{"compound": "BaMoO4", "space_group": "P21/m", "system": "Co on Mo's site, in the growth that favours it most", "method": "r2SCAN with HSE06 band edges", "defect formation energy at mid-gap [eV]": 2.90}
{"compound": "Li₄UO₅", "space_group": "I4/m", "system": "Ce-for-Li substitution (Ce_Li), in the growth regime where the defect forms most readily", "method": "r2SCAN with HSE06 band edges", "remark": "further charges may be stable", "defect formation energy at mid-gap [eV]": 1.44}